First-principles data

formula & space group & case & method & remark & oxygen-17 hyperfine interaction tensor eigenvalue closest to zero [MHz] & principal component of A(¹⁷O) with the second-largest magnitude [MHz] & ¹⁷O principal hyperfine coupling constant (largest in magnitude) [MHz] & core-polarisation term of the isotropic ¹⁷O HFCC [MHz] \\
\hline
o-hafnium(IV) oxide & Pca2$_1$, orthorhombic & Ti$_{Hf}$-Mg$_{Hf}$ associate, charge -1, spin 1/2, about C1 symmetry, nucleus: O with 3 Hf at 2.05 to 2.15 Å, 2.76 Å from the atom with the most spin & HSE06 hybrid DFT & this charge is never the stable one; the electron may be partly the host's own & -0.88 & -0.97 & -13.6 & 3.28 \\
m-zirconium(IV) oxide & - & Ga$_{Zr}$-F$_{O}$ associate, charge -1, spin 1/2, on the O site with 3 Zr at a mean 2.09 Å, about C1 symmetry, nucleus: O with 3 Zr at 2.08 to 2.18 Å, 2.48 Å from the atom with the most spin & HSE06 hybrid DFT & this charge is never the stable one & -35.6 & -35.7 & -45.1 & 1.64 \\
theta-Al2O3 & C2/m & N on O's site next to a vacancy of Al, charge 0, spin 1, on the Al site with 4 O at a mean 1.77 Å and the O site with 3 Al at a mean 1.83 Å, about Cs symmetry, nucleus: O with 1 N at 1.27 Å and 2 Al at 1.94 to 1.95 Å, 1.27 Å from the atom with the most spin & HSE06 hybrid DFT & - & 4.44 & -36.2 & -51.3 & 24.8 \\
beta-gallium sesquioxide & - & In$_{Ga}$-Be$_{Ga}$ associate, charge 0, spin 1/2, on the Ga site with 4 O at a mean 1.84 Å and the Ga site with 6 O at a mean 2.00 Å, about C1 symmetry, nucleus: O with 3 Ga at 1.83 to 1.95 Å, 2.96 Å from the atom with the most spin & HSE06 hybrid DFT & - & -0.06 & -0.19 & -9.79 & 2.43 \\
HfZrO$_4$ (hafnium zirconate) & Pc, monoclinic & V$_{O}$-Al$_{Zr}$ associate, polar orthorhombic phase, Hf and Zr in alternate (001) planes, charge 0, spin 1/2, on the O site with 2 Hf and 2 Zr at a mean 2.19 Å, about C1 symmetry, nucleus: O with 2 Hf at 2.14 to 2.23 Å and 2 Zr at 2.16 to 2.24 Å, 2.24 Å from the atom with the most spin & HSE06 hybrid DFT & - & -4.44 & -5.04 & -15.3 & 1.67 \\